Computed values

[r2SCAN meta-GGA] amorphous InGaZnO4 (a-InGaZnO4), 16 O atoms (those within 4 Å of the defect) at an O vacancy holding one H (charge -1; as H on metal; the missing O was bonded to 1 In and 2 Ga; nearest metals Ga at 1.5 Å, Zn at 1.6 Å, Zn at 2.3 Å, Ga at 2.5 Å and Ga at 3.0 Å) (remark: not checked against measurements; a learned potential made the glass; metals trap two of the electrons, and in HSE06 such forms are almost never as stable as charge +1; without the cell's charged background, about 0.2 eV higher per unit of positive charge): mean initial-state O 1s binding-energy shift (relative to the same atoms without the defect) = 0.04 eV